compound; symmetry; system; functional; remark; result
strontium metavanadate; C2/m; -; r2SCAN; without LO-TO splitting; highest-frequency Γ mode without LO–TO splitting 930 cm⁻¹
NiW3B4; Cm; +5.4% shear deformation between [100] and [010]; MACE-MPA-0 (machine-learned potential); -; "strain energy Es 13.52 meV atom⁻¹; tangential stress 8.094 GPa"
ZnZrN2; I-42d; -; r2SCAN; -; V/N 14 Å3/atom
GaBF4; I-42m; -; PET-MAD-S 1.6 (machine-learned potential); without LO-TO splitting; highest-frequency Γ mode without LO–TO splitting 1006 cm⁻¹
LaTaNi2Ge2; P-3m1; -; HSE06; -; V/N 18 Å3/atom
W3VC4; Cmm2; -; r2SCAN; -; resistivity ρ at 300 K 21 micro-ohm cm
LuTiNO2; I2_12_12_1; -; HSE06; -; calculated lowest direct band-gap energy E_dir 2.807 eV
Sc6ZnGeN8; P-42m; -; r²SCAN+D3(BJ); -; V/N 14 Å3/atom
SrAgP; P-6m2; -; r2SCAN; -; mean density of states in a window of roughly ±0.2 eV centred on EF 0.123 states/eV per atom
barium zincate; Cmcm; (010) in-plane biaxial strain of +2%, no out-of-plane cell relaxation; r2SCAN; -; "mean distance to the closest neighbouring atom 2.195 angstrom; shortest Zn–X distance (X in the first shell) 1.982 angstrom; d_max from Zn to its first coordination shell 2.033 angstrom"
Hf2Mn3Fe; R-3m; -; SevenNet-l3i5 (machine-learned potential); without LO-TO splitting; highest-frequency Γ mode without LO–TO splitting 268 cm⁻¹
ordered In0.5Al0.5Sb; P-4m2; (001) biaxial strain, ε = -1%; PBEsol; -; V/N 31 Å3/atom